- corundum-type In2O3 (R-3c), (10-11) surface, 9.2 Å film: LDA (remark: doubtful: it includes the strain energy of another functional's geometry) surface energy 1.69 J/m^2
- EuGe2-type barium disilicide, (112̄0) slab, 12.2 Å film: LDA theoretical Eg 0.00 eV [measured: bulk BaSi2 (phase not stated): band gap = 1.3 eV (indirect, approximate)]
- TaNbS₄, 2D slab: WC near-Fermi-level density of states (DOS, window half-width ≈ 0.4 eV) 0.487 states/eV per atom
- PtPdSi₂ (#31): PET-OMAD-S (machine-learned potential) mean atomic volume 14.7 A^3/atom